{"formula": "rhombohedral LaAlO3", "sg": "R-3c", "case": "Ca on La's site next to Ca on La's site", "xc": "HSE06 hybrid DFT", "metastable transition level above valence band (-1/-2) [eV]": 0.49, "metastable transition level below conduction band (-1/-2) [eV]": 4.97}
{"formula": "alpha-quartz GeO2", "case": "vacant O site adjacent to a vacant O site", "xc": "HSE06 hybrid DFT", "remark": "v_O–v_O(+2) may not be converged", "metastable transition level above valence band (+3/+2) [eV]": 1.47, "metastable transition level below conduction band (+3/+2) [eV]": 4.08, "metastable transition level above valence band (+2/+1) [eV]": 3.35, "metastable transition level below conduction band (+2/+1) [eV]": 2.20}